Computed values

* BN in F-43m, Ir on B's site: DFT-r2SCAN (remark: the spin is unsure) on-site magnetic moment of Ir in the 0 charge state, integrated over the PAW sphere 1.03 Bohr magnetons, on-site magnetic moment of Ir in the -1 charge state, integrated over the PAW sphere 1.54 Bohr magnetons, on-site magnetic moment of Ir in the -2 charge state, integrated over the PAW sphere 1.02 Bohr magnetons